{"compound": "niobium(110)/MgO2H2(0001) stack, coincidence cell 2", "method": "r2SCAN+rVV10", "shortest distance across [Å]": 2.30, "interface dipole [eV]": 3.42}
{"compound": "tungsten disilicide (001)/SrSi6N8(100) interface", "method": "r2SCAN+rVV10 with HSE06 band edges", "remark": "this method failed a lab check: a barrier's change between two metals on one substrate", "electron barrier [eV]": 1.53, "hole barrier [eV]": 2.92}
{"compound": "I4/mcm SrS2(001) on P63/mmc SrCuAs(10-10), fit 2", "method": "r2SCAN+rVV10 with HSE06 band edges", "valence offset (film less substrate) [eV]": -1.69, "conduction offset (film less substrate) [eV]": 0.163}
{"compound": "Pbca HfO2(010) on C2/c YNbO4(010)", "method": "r2SCAN+rVV10 with HSE06 band edges", "valence offset (film less substrate) [eV]": 0.409, "conduction offset (film less substrate) [eV]": 1.23}
{"compound": "Fm-3m Au(110) on I4/mcm BaTe2(112)", "method": "r2SCAN+rVV10 with HSE06 band edges", "remark": "this method failed a lab check: a barrier's change between two metals on one substrate", "electron barrier [eV]": 0.790, "hole barrier [eV]": 0.290}
{"compound": "I41/amd TiO2(101) on R-3c Al6Ge5(10-11)", "method": "r2SCAN+rVV10", "shortest distance across [Å]": 1.76, "interface dipole [eV]": 0.787}
{"compound": "gallium arsenide (110)/bismuth oxyselenide (103) stack", "method": "r2SCAN+rVV10", "work of separation [J/m²]": 0.783, "shortest distance across [Å]": 1.84, "interface dipole [eV]": 0.724}
{"compound": "Fd-3m La2Zr2O7(110) on P21/c Ca3WO6(010)", "method": "r2SCAN+rVV10", "work of separation [J/m²]": 1.01, "shortest distance across [Å]": 2.01, "interface dipole [eV]": -0.274}
{"compound": "In0.3125Al0.6875As0.3125Sb0.6875–In0.3125Al0.4375Ga0.25As0.4375Sb0.5625 heterointerface, (001) orientation, at the in-plane lattice constant of GaSb", "method": "HSE06 with spin–orbit coupling", "electron barrier from the first layer into the second [eV]": -0.446, "hole barrier from the first layer into the second [eV]": -0.0118, "calculated first layer's gap [eV]": 1.34, "calculated second layer's gap [eV]": 0.880}
{"compound": "niobium trialuminide/a-ZrO2", "method": "r2SCAN", "remark": "a learned potential made the glass", "work function of the parted electrode [eV]": 4.20, "unrelaxed work of separation [J/m²]": 1.96}
{"compound": "hexagonal molybdenum ditelluride (0001) on top of calcium scandate (100)", "method": "r2SCAN+rVV10 with HSE06 band edges", "valence offset (film less substrate) [eV]": 0.592, "conduction offset (film less substrate) [eV]": -3.40}
{"compound": "Ca on BAs(110)", "method": "r2SCAN", "interface energy [J/m²]": -2.79}
{"compound": "MoSTe/bismuth oxyiodide heterobilayer", "method": "r2SCAN+rVV10", "remark": "unreliable, as it has next to no gap", "binding energy [meV/Å²]": 14.1, "spacing [Å]": 3.89, "interface dipole [eV]": -0.209}
{"compound": "barium hexafluoronickelate(IV) (10-10)/lutetium titanate (100) stack", "method": "r2SCAN+rVV10", "work of separation [J/m²]": 1.17, "shortest distance across [Å]": 2.21, "interface dipole [eV]": -0.577}
{"compound": "SiGe(110) on top of magnesium silicon nitride (010), coincidence cell 2", "method": "r2SCAN+rVV10 with HSE06 band edges", "valence offset (film less substrate) [eV]": 2.83, "conduction offset (film less substrate) [eV]": -1.75}
{"compound": "TbMg(100)/germanium selenide (100) interface, coincidence cell 3", "method": "r2SCAN+rVV10 with HSE06 band edges", "remark": "this method failed a lab check: a barrier's change between two metals on one substrate; 4f levels left out", "electron barrier [eV]": 0.197, "hole barrier [eV]": 1.13}
{"compound": "OsAl2(001)/rhombohedral alumina(01-12) stack", "method": "r2SCAN+rVV10", "work of separation [J/m²]": 1.52, "shortest distance across [Å]": 1.88, "interface dipole [eV]": 0.0482}
{"compound": "F-43m BP(110) on I-42d CuInSe2(110)", "method": "r2SCAN+rVV10", "work of separation [J/m²]": 1.01, "shortest distance across [Å]": 2.04, "interface dipole [eV]": 0.440}
{"compound": "vanadium(100)/TaMoN(001) stack", "method": "r2SCAN+rVV10", "work of separation [J/m²]": 4.99, "shortest distance across [Å]": 1.95, "contact potential [eV]": 1.00}
{"compound": "hexagonal niobium nitride (10-10)/HfRu(100) stack", "method": "r2SCAN+rVV10", "work of separation [J/m²]": 4.09, "shortest distance across [Å]": 2.12, "contact potential [eV]": 1.26}
{"compound": "gold(111) deposited on gallium oxide (100) (β-gallia type)", "experiment": "Au on Ga2O3 (β): Schottky barrier for electrons 1.1 eV (n-type, e-beam evaporated contact, ideality factor 1.08, I-V)", "method": "r2SCAN+rVV10 with HSE06 band edges", "electron barrier [eV]": 1.09}
{"compound": "F-43m SiC(110) on Ama2 Sr2GeSe4(100)", "method": "r2SCAN+rVV10", "work of separation [J/m²]": 0.774, "shortest distance across [Å]": 2.32, "interface dipole [eV]": 1.71}
{"compound": "WSi2 on InP(110)", "method": "r2SCAN with HSE06 band edges", "remark": "this method failed a lab check: a barrier's change between two contacts on one III–V crystal; this method failed a lab check: a barrier's change between two nitrides or other such compounds on Si or Ge", "electron barrier [eV]": 0.198, "hole barrier [eV]": 1.14}
{"compound": "P63/mmc Re(0001) on R-3c Ga2O3(01-12), fit 2", "method": "r2SCAN+rVV10 with HSE06 band edges", "remark": "this method failed a lab check: a barrier's change between two metals on one substrate", "electron barrier [eV]": 0.773, "hole barrier [eV]": 3.86}
{"compound": "Pm-3m PdCu3(110) on Cm ScAl3N4(010) [wurtzite (11-20)]", "method": "r2SCAN+rVV10 with HSE06 band edges", "remark": "this method failed a lab check: a barrier's change between two metals on one substrate", "electron barrier [eV]": 2.65, "hole barrier [eV]": 2.39}
{"compound": "Im-3m Nb(110) on R-3m CuInO2(01-12)", "method": "r2SCAN+rVV10 with HSE06 band edges", "remark": "this method failed a lab check: a barrier's change between two metals on one substrate", "electron barrier [eV]": 0.106, "hole barrier [eV]": 1.58}
{"compound": "hexagonal zinc sulfide (10-10) [4H polytype]/calcium chromate (100) stack", "method": "r2SCAN+rVV10", "work of separation [J/m²]": 0.537, "shortest distance across [Å]": 2.02, "interface dipole [eV]": 0.417}
{"compound": "barium magnesium fluoride (010) on top of aluminum arsenide (110)", "method": "r2SCAN+rVV10 with HSE06 band edges", "valence offset (film less substrate) [eV]": -6.36, "conduction offset (film less substrate) [eV]": 1.13}
{"compound": "chromium antimonide (10-10)/lithium fluoride (100) stack", "method": "r2SCAN+rVV10", "shortest distance across [Å]": 3.13, "interface dipole [eV]": 0.465}
{"compound": "α-Ta2C", "space_group": "P-3m1", "method": "r2SCAN", "shear modulus [GPa]": 149, "Young's modulus [GPa]": 378}
{"compound": "barium selenide (100) on top of silicon carbide (100) (F-43m)", "method": "r2SCAN+rVV10 with HSE06 band edges", "valence offset (film less substrate) [eV]": -1.02, "conduction offset (film less substrate) [eV]": -0.581}
{"compound": "titanium nitride (100)/arsenic telluride (001) interface", "method": "r2SCAN+rVV10 with HSE06 band edges", "remark": "this method failed a lab check: a barrier's change between two metals on one substrate", "electron barrier [eV]": 0.412, "hole barrier [eV]": 0.253}